crystal  symmetry  functional  density of states at the Fermi level [per eV per atom]
TlAs  Cmcm  r²SCAN  0.29
GaPtCa  Pnma  r²SCAN  0.548